First-principles data

| formula | symmetry | system | functional | ionization potential (IP) [eV] |
|---|---|---|---|---|
| Si3Ge2Sn | I-4m2 | (100) surface, 6.0 Å film, hydrogen-capped | r²SCAN | 4.57 |
| Sc2CrH6 | Fm-3m | (111) surface, 3.7 Å film | PBEsol | 3.17 |